First-principles data

## Rh3Ga (Pm-3m), (111) face, 13.1 Å thick film
OFR2 results
mean density of states in a window of roughly ±0.2 eV centred on EF: 1.278 states/eV per atom

## NbMoSn2S8 (Pmm2), neutral V_S (next to 1 Nb and 2 Sn), 24-atom supercell, referenced to the pure elements
MS0 results
remark: doubtful: it includes the strain energy of another functional's geometry
defect formation energy: -0.11 eV

## YAu4 (C2/m), (100) face, 10.0 Å thick film
HSE06 results
workfunction: 4.47 eV

## Ga4P3Sb (Cm), (010) surface, 4.0 Å film
PBEsol results
surface energy γ: 0.57 J/m²

## La2YCu3O6 (C2/m), (110) surface, 10.8 Å film
LDA results
remark: doubtful: it includes the strain energy of another functional's geometry
surface energy γ: 0.87 J/m²

## HfSnPtS2Se4 (Cm)
r2SCAN+D3(BJ) results
remark: doubtful
me*: 1.12 m0

## Pb2Sn2S3Se (P4mm)
LDA results
calculated direct band gap: 0.255 eV

## CdZnTe2 (C2), Ag substituting for Cd (site 2 of 3), 1 in 9
HSE06 results
calculated widest gap in the density of states around EF: 1.553 eV
calculated highest occupied to lowest unoccupied eigenvalue gap: 0.000 eV

## Sc3As2 (Pnma), Sn substituting for As (7-fold site), 1 in 16
r²SCAN results
mean density of states in a window of roughly ±0.4 eV centred on EF: 0.731 states/eV per atom

## Ni2CuAl2 (P3m1), (11-20) face, 4.0 Å thick film
vdW-DF2 results
remark: doubtful
mean density of states in a window of roughly ±0.2 eV centred on EF: 0.591 states/eV per atom

## Sc2W2C3 (C2/m), (001) face, 10.3 Å thick film
PET-OMAD-S (machine-learned potential) results
surface energy γ: 2.13 J/m²

## Li4SeO5 (C2/c), (001) face, 7.8 Å thick film
HSE12s results
remark: doubtful: it includes the strain energy of another functional's geometry
surface energy γ: 0.63 J/m²